Computed values

HSE06 run on As dangling bond with one As, one Ga and one In back-bond, its As atom replaced by Se, near the interface of Al2O3 on As-terminated In0.5Ga0.5As(001), 1.3 Å into In0.5Ga0.5As from its As-terminated (001) underside, which forms interface 2 with Al2O3 (remark: one site in one model; not checked against measurements) finished: passivation reaction energy (negative if exothermic) exchanging atoms with trigonal Se and grey As (Fermi level at mid-gap of In0.5Ga0.5As) = -0.85 eV